Simulation summary

CdHg₄Se₂Te₃(112̄0) surface (space group #160), slab thickness = 9.0 Å
functional: GGA-PBEsol
specific surface energy: 0.2 J m-2

AgCuAl (space group P21/m), (010) surface, 4.4 Å film
functional: optPBE-vdW
computed band-gap energy: 0.0 eV

ZrTaCo4 (space group F-43m), neutral Ta-on-Zr antisite, 24-atom cell, from the pure elements
functional: GGA-PBEsol
E_f: 0.1 eV

TiTaFeCo (space group F-43m), neutral Ta-on-Co antisite, 32-atom cell, from the pure elements
functional: r²SCAN
E_f: 1.6 eV

La₆NO₅(010) surface (space group #12), slab thickness = 16.3 Å
functional: r²SCAN
avg. NN distance r_NN: 2.502 Å
separation of the film's two opposite outermost atomic planes: 14.59 Å
minimum distance between any two atoms: 2.386 Å

Ti₂WB₂ (titanium tungsten boride) (space group #127)
functional: HSE
electronic DOS in a window of about ±0.2 eV centered on the Fermi energy: 0.346 states/eV per atom

SnPtS₂Se₂, neutral sulfur-on-selenium antisite (S_Se) (next to 1 Pt and 2 Sn) in a sheet, 36-atom simulation cell
functional: r²SCAN
remark: doubtful
electron affinity: 4.6 eV

CaAuZn₃ intermetallic (space group #107)
functional: r²SCAN
a-axis lattice constant: 4.139 Å
unit-cell parameter c: 11.23 Å
theoretical density: 7.478 g/cm^3
avg. NN distance r_NN: 2.659 Å
minimum distance between any two atoms: 2.529 Å